1. MnPt12In3 [P4/mmm], Al substituting for In (site 1 of 2), 1 in 6: r2SCAN-L (remark: doubtful: it includes the strain energy of another functional's geometry) ΔE_sub -0.94 eV
2. HfAuAl (11-20) [P-6m2, #187], thickness t = 8.8 Å: r²SCAN E_vac − E_F 4.66 eV
3. Y3ScIn4 [P4/mmm], (110) surface, 12.9 Å film: HSE06 electronic density of states near the Fermi level (within about 0.2 eV) 0.536 states/eV per atom
4. MgLa2Al (110) [P4/mmm, #123], thickness t = 5.3 Å: PBEsol E_vac − E_F 3.27 eV
5. Pt5PdCu4 (101) [P4/mmm, #123], thickness t = 10.8 Å: r²SCAN E_vac − E_F 4.99 eV
6. Nb4Ni (010) [Fmmm, #69], thickness t = 6.4 Å: SOGGA (remark: doubtful: it includes the strain energy of another functional's geometry) surface energy 2.59 J m-2
7. RuNiPt4 [Amm2]: r²SCAN mean nearest-neighbour (NN) distance of platinum for a coordination number of 12 2.744 Å
8. PtSiS, (100)-oriented slab, ~9 Å thick, outermost S replaced by O: N12-SX computed bandgap energy 0.85 eV